Calculated properties

At the PBE level, In₄GaAlAs₅P in Cm shows a mixing energy relative to In₄GaAlAs₆ and In₄GaAlP₆ in the Cm structure of 4.605 meV per atom.